Within DFT-LDA, rutile TiO2 with 4 La_Ti and 2 V_O per 8-f.u. cell (lowest arrangement found, stress-free, space group Cc) (remark: not checked against measurements; the rutile cell is probably only metastable; the rutile cell is partly reconstructed) is found to have a computed energy gap of 2.9 eV.
splitting of SiI3CH2CHCH2* into CH2CHCH2* + SiI3* on the mixed cobalt/silicon-terminated CoSi(100) surface was studied in RPBE//rev-vdW-DF2 (remark: a lower path, on which other bonds change too, may exist), where its reaction barrier measured from the adsorbed reactant equals 1.01 eV and its energy of the activated complex relative to the reactant in the gas phase equals 0.48 eV.